Calculated properties

With rev-vdW-DF2, we obtain for an ordered monolayer of the thiol C11H22S (R-SH → RS* + ½ H2, R = undec-10-enyl) on bare Cu(111) (3.64 molecules per nm², 1 per cell) (remark: not checked against measurements; without the metal adatoms that real thiolates bind) an average reaction energy per adsorbate (uncoated surface and gas as reference, negative = favourable) of -1.95 eV and a grafting energy per unit area from the vapour onto the ungrafted surface (negative = favourable) of -7.1 eV/nm².